DFT results

## NbNiGa intermetallic (F-43m, no. 216)
r2SCAN results
density-of-states mass of conduction electrons: 1.3 m_0
effective conduction band density of states (300 K): 3.9e+19 per cm³
energy offset of the second conduction band from the first: 0.70 eV
hole effective mass m_p*: 0.23 m_0
m*_DOS,h: 0.92 m_0
valence-band effective DOS at room temperature: 2.2e+19 per cm³

## C8H10Cl2N6Zn (C2/c, no. 15)
r2SCAN+rVV10 results
density-of-states mass of conduction electrons: 2.8 m_0
effective conduction band density of states (300 K): 1.2e+20 per cm³
energy offset of the second conduction band from the first: 0.11 eV
hole effective mass m_p*: 5.2 m_0
m*_DOS,h: 7.7 m_0
valence-band effective DOS at room temperature: 5.4e+20 per cm³